Y,Ce-codoped polar orthorhombic (Pca2_1) Hf0.5Zr0.5O2 with Y on 6.25% and Ce on 3.12% of the cation sites and compensating vacancies on 1.56% of the O sites, unstressed, one Zr15Hf14Y2CeO63 SQS, uniform polarization inversion, polar → tetragonal → reversed polar; DFT (r2SCAN) (remark: the same calculation in r2SCAN+rVV10 missed its lab check; real films switch at far lower fields); intrinsic coercive field from the maximum slope of the switching path, forward: 10.0 MV/cm; Ec (intrinsic, max. path slope, backward): 7.4 MV/cm
wurtzite GaN with Sc on 33.3% of the cation sites, with the dopants confined to every second basal plane, stress-free, Ga32Sc16N48 cell, uniform polarization reversal through the layered hexagonal structure; DFT (r2SCAN) (remark: the same calculation in r2SCAN+rVV10 missed its lab check; real films switch at far lower fields); intrinsic coercive field from the maximum slope of the switching path, forward: 25.4 MV/cm; Ec (intrinsic, max. path slope, backward): 25.4 MV/cm
Al0.75Sc0.25N (wurtzite), Y content 8.33% of cation sites, (0001) layer under equibiaxial strain of 0%, one Al32Sc12Y4N48 special quasi-random cell, domain-wall-free polarity inversion through the h-BN-like layered structure; DFT (r2SCAN) (remark: the same calculation in r2SCAN+rVV10 missed its lab check; real films switch at far lower fields); intrinsic coercive field from the maximum slope of the switching path, forward: 25.8 MV/cm; Ec (intrinsic, max. path slope, backward): 24.4 MV/cm
Al,Y-codoped polar orthorhombic (Pca2_1) Hf0.5Zr0.5O2 with Al on 3.12% and Y on 3.12% of the cation sites and compensating vacancies on 1.56% of the O sites, unstressed, one Hf15Zr15AlYO63 SQS, uniform polarization inversion, polar → tetragonal → reversed polar; r2SCAN+rVV10 (remark: this method missed its lab check; real films switch at far lower fields); intrinsic coercive field from the maximum slope of the switching path, forward: 9.8 MV/cm; Ec (intrinsic, max. path slope, backward): 8.7 MV/cm
La,Gd-codoped polar orthorhombic (Pca2_1) ZrO2 with La on 3.12% and Gd on 3.12% of the cation sites and compensating vacancies on 1.56% of the O sites, unstressed, one Zr30LaGdO63 SQS, uniform polarization inversion, polar → tetragonal → reversed polar; r2SCAN+rVV10 (remark: this method missed its lab check; real films switch at far lower fields); intrinsic coercive field from the maximum slope of the switching path, forward: 8.0 MV/cm; Ec (intrinsic, max. path slope, backward): 4.9 MV/cm
wurtzite GaN carrying Mg on the cation sublattice at 4.17% site occupancy and O on the anion sublattice at 4.17% site occupancy, zero pressure, single Ga46Mg2N46O2 SQS realization, uniform (no nucleation or domain walls) switching through the layered hexagonal structure; DFT (PBEsol) (remark: the same calculation in r2SCAN+rVV10 missed its lab check; real films switch at far lower fields); intrinsic coercive field from the maximum slope of the switching path, forward: 37.8 MV/cm; Ec (intrinsic, max. path slope, backward): 37.8 MV/cm
Lu-substituted polar orthorhombic Hf0.5Zr0.5O2 with Lu on 6.25% of cation sites and 1.56% of the O sites vacant to compensate it, fully relaxed, one Hf15Zr15Lu2O63 SQS, uniform shift-across (SA) switching path through Pbcm, O passing through the cation planes; DFT (LDA) (remark: the same calculation in r2SCAN+rVV10 missed its lab check; real films switch at far lower fields); intrinsic coercive field from the maximum slope of the switching path, forward: 18.3 MV/cm; Ec (intrinsic, max. path slope, backward): 16.6 MV/cm
Fe-substituted polar orthorhombic ZrO2 with Fe on 6.25% of cation sites and 1.56% of the O sites vacant to compensate it, fully relaxed, one Zr30Fe2O63 SQS, uniform shift-across (SA) switching path through Pbcm, O passing through the cation planes; r2SCAN+rVV10 (remark: this method missed its lab check; real films switch at far lower fields); intrinsic coercive field from the maximum slope of the switching path, forward: 13.0 MV/cm; Ec (intrinsic, max. path slope, backward): 12.3 MV/cm